YSc₃Al₂N₆ [P3m1] was studied in WC, where its calculated gap between filled and empty levels equals 0.198 eV.